compound	space group	case	method	remark	result
an extra Ca atom in phosphosilicate glass with one P to eight Si	-	charge +2, Fermi level at mid-gap, mean over cells' lowest sites	PBEsol on r2SCAN geometries	not checked against measurements; the glass is a bond-switching model	E_sol (ref. bulk Ca) -2.28 eV; solution energy relative to an isolated Ca atom -4.39 eV
dimolybdenum carbide	Pbcn	Ag interstitial	DFT (r2SCAN)	not checked against measurements	dissolution energy of Ag, referenced to bulk Ag 6.92 eV
Ni interstitial in a-SiBCN with 8% H	-	charge -1, Fermi level at mid-gap, mean over cells' lowest sites	PBEsol on r2SCAN geometries	not checked against measurements; the glass is a bond-switching model; the guest binds to a flaw of the glass in some cells; the glass settled further in some cells	E_sol (ref. bulk Ni) 1.10 eV; solution energy relative to an isolated Ni atom -4.36 eV
hafnium diboride	P6/mmm	substitutional Al impurity at the Hf site	optB86b-vdW on r2SCAN geometries	not checked against measurements; may not be converged with the cell's size	Al impurity formation energy, referenced to bulk Al and bulk Hf 3.54 eV
molybdenum interstitial in amorphous Al2SiO5	-	charge +3, Fermi level at mid-gap, mean over cells' lowest sites	HSE06 on r2SCAN geometries	not checked against measurements; a learned potential made the glass	solution energy relative to an isolated Mo atom -2.68 eV
MoC	P-6m2	interstitial Li	PBEsol on r2SCAN geometries	not checked against measurements	dissolution energy of Li, referenced to bulk Li 2.40 eV
cobalt aluminide	Pm-3m	He at a vacancy trap on the Co sublattice, He next to 8 Al and 6 Co, including the vacancy's formation, He taken from He gas, removed Co referred to the pure element	RPBE on rescaled r2SCAN geometries	not checked against measurements; run without spin, though r2SCAN would give the crystal moments	energy of solution ΔE_sol (ZPE not included) 2.98 eV; E_sol incl. r2SCAN ZPE 3.09 eV
titanium disilicide	Cmcm	substitutional La impurity at the Si site, the lowest of the inequivalent sites, rich limits set by the pure elements or spontaneous vacancies, ignoring other compounds	PBEsol on r2SCAN geometries	not checked against measurements	La impurity formation energy in the Ti-rich limit, referenced to bulk La 2.85 eV; La impurity formation energy in the Si-rich limit, referenced to bulk La 3.86 eV
vanadium aluminum carbide	P63/mmc	substitutional Ag impurity at the Al site	RPBE on r2SCAN geometries	not checked against measurements	Ag impurity formation energy, referenced to bulk Ag and bulk Al 1.22 eV
cobalt disilicide	Fm-3m	He interstitial, most stable site, He next to 8 Si and 6 Co, He taken from He gas	PBEsol on rescaled r2SCAN geometries	not checked against measurements	energy of solution ΔE_sol (ZPE not included) 1.79 eV; E_sol incl. r2SCAN ZPE 1.92 eV
hafnium nitride	Fm-3m	C interstitial, most stable site, C taken from CH4 with release of H2	RPBE on rescaled r2SCAN geometries	not checked against measurements	energy of solution ΔE_sol (ZPE not included) 5.32 eV; E_sol incl. r2SCAN ZPE 4.79 eV
an extra Zr atom in amorphous Ru50Ti50	-	relaxed from the largest voids, mean over sites	RPBE on r2SCAN geometries	not checked against measurements; a learned potential made the glass	E_sol (ref. bulk Zr) 0.14 eV; solution energy at the transition state of the lowest-barrier hop (bulk Zr reference) 1.33 eV
nickel interstitial in amorphous Y2Si2O7	-	charge +2, Fermi level at mid-gap, mean over cells' lowest sites	HSE06 on r2SCAN geometries	not checked against measurements; a learned potential made the glass	solution energy relative to an isolated Ni atom -3.08 eV
vanadium interstitial in amorphous MoN	-	relaxed from the largest voids, mean over sites	DFT (r2SCAN)	not checked against measurements; a learned potential made the glass	E_sol (ref. bulk V) -1.13 eV
tin interstitial in amorphous Ni50Ta50	-	relaxed from the largest voids, mean over sites	RPBE on r2SCAN geometries	not checked against measurements; a learned potential made the glass	E_sol (ref. bulk Sn) 0.84 eV
TiSi2O6 glass	-	one Kr atom, at one cell's lowest site, centred 3.07 Å from the nearest atom of the undisturbed glass, closest contact Kr to O 3.17 Å	PBE0-D3(BJ) on r2SCAN+rVV10 geometries	not checked against measurements; a learned potential made the glass	insertion energy (from the gas phase, negative when bound) -0.28 eV
zirconium disilicide	Cmcm	substitutional W impurity at the Si site, the lowest of the inequivalent sites	PBEsol on r2SCAN geometries	not checked against measurements	W impurity formation energy, referenced to bulk W and bulk Si 2.57 eV
potassium interstitial in amorphous W36Si14N50	-	relaxed from the largest voids, mean over sites	RPBE on r2SCAN geometries	not checked against measurements; a learned potential made the glass; the glass settled further at some sites	E_sol (ref. bulk K) 0.37 eV
dititanium nitride	P42/mnm	substitutional Rh impurity at the N site	RPBE on r2SCAN geometries	not checked against measurements	E_sol(Rh) vs. bulk Rh and N2 6.00 eV
PtAl2	Fm-3m	Zn on Pt's site, rich limits set by the pure elements or spontaneous vacancies, ignoring other compounds	RPBE on r2SCAN geometries	not checked against measurements	Zn impurity formation energy in the Pt-rich limit, referenced to bulk Zn 2.47 eV; Zn impurity formation energy in the Al-rich limit, referenced to bulk Zn -0.16 eV
ZrB2	P6/mmm	Sn on Zr's site, rich limits set by the pure elements or spontaneous vacancies, ignoring other compounds	optB86b-vdW on r2SCAN geometries	not checked against measurements; may not be converged with the cell's size	Sn impurity formation energy in the Zr-rich limit, referenced to bulk Sn 6.54 eV; Sn impurity formation energy in the B-rich limit, referenced to bulk Sn 3.38 eV
iridium monosilicide	Pnma	S at a vacancy trap on the Si sublattice, S next to 6 Ir and 2 Si, including the vacancy's formation, S taken from S2 gas, removed Si referred to the pure element	RPBE on rescaled r2SCAN geometries	not checked against measurements	energy of solution ΔE_sol (ZPE not included) 1.52 eV; E_sol incl. r2SCAN ZPE 1.56 eV
Nb4N3	I4/mmm	substitutional Si impurity at the Nb site, the lowest of the inequivalent sites	PBEsol on r2SCAN geometries	not checked against measurements	Si impurity formation energy, referenced to bulk Si and bulk Nb 2.88 eV
single Ni interstitial in H-free a-SiOC containing 9% C	-	charge 0, mean over cells' lowest sites	DD-PBE0 on r2SCAN geometries	not checked against measurements; the glass is a bond-switching model; this method may prefer other sites	solution energy relative to an isolated Ni atom -0.94 eV